A (100) slab of ruthenium titanium antimonide Ru2TiSb (I4/mmm, No. 139) was studied in r²SCAN+rVV10, where its WF equals 4.3 eV.